Formula & Symmetry & System & Method & Result \\
\hline
TaNbSe & P4/nmm & - & r²SCAN+rVV10 & B0 85 GPa \\
zirconium aluminum nitride Zr₃AlN & Cmcm & (001) surface & DFT (r2SCAN) & surface energy per unit area 1.98 J/m^2 \\